{"compound": "Ga2O3 in the amorphous state", "system": "Ga atom (neighbours O at 1.85, 1.87, 1.89 and 2.06 Å; nearest metal Ga at 2.61 Å; 5.06 Å from the defect) at an O vacancy holding one H (charge 0; as H on metal; the missing O was bonded to 3 Ga; nearest metals Ga at 1.5 Å, Ga at 2.0 Å, Ga at 3.0 Å, Ga at 3.2 Å and Ga at 3.3 Å)", "method": "LAK on r2SCAN geometries", "remark": "a learned potential made the glass; this form is never the stable one in HSE06", "local s spin magnetization inside the PAW sphere [electrons]": 0.053, "p-orbital spin population in the atom's PAW sphere [electrons]": 0.048, "d-orbital spin population in the atom's PAW sphere [electrons]": 0.013}
{"compound": "the reaction AlH(CH3)2* → AlH(CH3)* + CH3* on Al-terminated RuAl(100) precovered with 1.9 tmm per nm²", "system": "1.07 nm² cell, tmm: trimethylenemethane", "method": "RPBE//rev-vdW-DF2", "energy barrier for the surface reaction from the adsorbed initial state [eV]": 1.07, "reverse E_a relative to isolated adsorbed products [eV]": 0.72, "apparent activation barrier, referenced to the gas-phase reactant [eV]": 0.05, "change in transition-state energy from the clean surface, with both energies relative to the gas [eV]": 0.65}
{"compound": "transition state for O diffusion into Si-terminated NbSi2(10-12)", "system": "weakest-bound O_ads of 10 per cell (9.8 atoms nm⁻²), between its minimum-energy sites on the surface and in the first 2.15 Å below, coadsorbates staying on the surface", "method": "rev-vdW-DF2", "remark": "the layer reconstructs the surface, and other reconstructions may be lower; the saddle leads to a state with another adatom moved", "vertical offset of O above the highest atoms of the clean substrate [Å]": -0.81, "O–Si NN distance [Å]": 1.60, "O–Nb NN distance [Å]": 2.22, "distance between O and its nearest O neighbour in the adsorbed layer [Å]": 2.73, "O Bader charge [e]": -1.50}
{"compound": "gas-phase ligand exchange MoH2(EtCp)2 + SiH3N(CH3)2 → MoH(N(CH3)2)(EtCp)2 + SiH4", "method": "transition-state theory with Eckart tunneling on ωB97M-V//ωB97X-D3(BJ)", "remark": "not checked against measurements; part of the path wasn't followed, so the barrier may be higher", "base-10 logarithm of the high-pressure-limit probability of reaction per collision at 100 °C": -38.7, "base-10 logarithm of the high-pressure-limit probability of reaction per collision at 200 °C": -32.2, "base-10 logarithm of the high-pressure-limit probability of reaction per collision at 300 °C": -28.0, "base-10 logarithm of the high-pressure-limit probability of reaction per collision at 400 °C": -25.0}
{"compound": "α-beryllium monoxide", "system": "Nb atom occupying a Be lattice site", "method": "r2SCAN with HSE06 band edges", "remark": "less sure for a partly filled d or f shell; an unsure finite-size correction; the host's gap may be too narrow", "ε(+3/+2) − E_v [eV]": 2.68, "E_c − ε(+3/+2) [eV]": 6.89, "ε(+2/+1) − E_v [eV]": 3.83, "E_c − ε(+2/+1) [eV]": 5.74, "ε(−3/−4) − E_v [eV]": 9.19, "E_c − ε(−3/−4) [eV]": 0.37}
{"compound": "TiO2 (titanium(IV) oxide)", "space_group": "P42/mnm", "system": "rutile-type, (110)[001] shear, all other stress components relaxed", "method": "r2SCAN meta-GGA", "remark": "past the first instability in r2SCAN", "elastic strain energy per atom at a shear strain of 3.5% [meV per atom]": 5.1, "elastic strain energy per atom at a shear strain of 7% [meV per atom]": 20.3, "elastic strain energy per atom at a shear strain of 10.5% [meV per atom]": 45.4, "elastic strain energy per atom at a shear strain of 14% [meV per atom]": 80.0, "elastic strain energy per atom at a shear strain of 17.5% [meV per atom]": 123.1, "elastic strain energy per atom at a shear strain of 21% [meV per atom]": 173.5}
{"compound": "clean InP(110)", "system": "F atom (bonded to In of the surface) of the adsorbed product of the step WF6 → WF5* + F*, surface coverage 0.68 nm⁻²", "method": "PBEsol ΔSCF on r2SCAN+rVV10 geometries", "remark": "not checked against measurements; the product may have lower forms", "F 1s binding energy shift relative to F bonded to W in gas-phase WF6 [eV]": -5.87}
{"compound": "reaction AlCpI2* → AlI2* + (Cp)* on Al/Cu-terminated θ-CuAl2(101)", "method": "optB88-vdW//rev-vdW-DF2", "remark": "the same calculation in rev-vdW-DF2 missed its lab check", "energy barrier for the surface reaction from the adsorbed initial state [eV]": 0.56, "apparent activation barrier, referenced to the gas-phase reactant [eV]": -1.47}
{"compound": "ZnInGaO4 (IGZO)", "space_group": "R3m", "system": "Rh atom occupying an In lattice site, ordered host, defect in charge state 0", "method": "GGA-PBEsol", "smallest eigenvalue of the on-site force-constant matrix of Rh [eV/Å²]": 28.1, "Rh self-force constant in the principal direction of intermediate stiffness [eV/Å²]": 32.2, "Rh self-force constant along the stiffest principal axis [eV/Å²]": 32.2}
{"compound": "Si(001)/SiO2 interface", "system": "Si dangling bond (backed by three Si, a centre of the Pb family) near the interface, 0.9 Å into the Si from interface 1, total charge 0, reaction: Si-Cl + H2O → Si-OH + HCl", "method": "HSE06 hybrid DFT", "remark": "one path at one site in one model; the products have a lower arrangement; not checked against measurements", "ΔE = E_final − E_initial [eV]": 1.57}
{"compound": "SiH3CH3* → SiH2CH3* + H* on Cl-precovered Co/Si-terminated CoSi(100) (8.5 Cl/nm²)", "system": "supercell area of 1.17 nm²", "method": "RPBE//rev-vdW-DF2", "remark": "the surface itself rearranges", "apparent activation barrier, referenced to the gas-phase reactant [eV]": 2.02}
{"compound": "initially bare 4H-SiC(11-20) after adsorption of 7.5 HF per nm²", "system": "1.07 nm² supercell", "method": "r2SCAN+rVV10", "remark": "this method missed its lab check on level shifts", "highest occupied energy level in the top half of the slab with respect to vacuum [eV]": -6.82, "LUMO level of the upper half of the slab relative to vacuum [eV]": -3.36}